{"formula": "lead oxide PbO₂", "sg": "Pnma, No. 62", "case": "point defect Fᵢ", "xc": "r2SCAN", "remark": "with one O atom pushed out of its site, with the framework broken", "binding energy (BE) of one additional F atom [eV]": 1.45}
{"formula": "intermetallic PdAuSn₂ (101̄0) surface", "sg": "P3̄m1, No. 164", "xc": "RPBE", "COOH adsorption energy (RPBE) [eV]": 0.06}
{"formula": "silver gallium aluminum sulfide AgGaAl₄S₈", "sg": "P4̄2m, No. 111", "xc": "HSE06", "cell volume per atom [Å³ per atom]": 21.9}
{"formula": "intermetallic Nd₄MgIr", "sg": "F4̄3m, No. 216", "case": "neutral point defect V_Nd, Nd-rich", "xc": "PBEsol", "defect formation enthalpy ΔH_f [eV]": 1.93}
{"formula": "NaTiO(BO₃)", "sg": "Pnma, No. 62", "xc": "r2SCAN", "magnetization M [μB/atom]": 0.00}
{"formula": "GeSiTe₃", "sg": "P3̄1m, No. 162", "xc": "r²SCAN+rVV10", "shear modulus [GPa]": 13, "Young modulus [GPa]": 35}
{"formula": "Ag₂CdSnSeS₃", "sg": "Cm, No. 8", "xc": "HSE06 with spin-orbit coupling where it matters, averaged at 300 K, over all directions", "⟨m_h*⟩ (HSE06) [m_e]": 0.65}
{"formula": "rubidium terbium selenide RbTbSe₄", "sg": "P4/nbm, No. 125", "xc": "r2SCAN", "enthalpy of formation [eV/atom]": -1.36}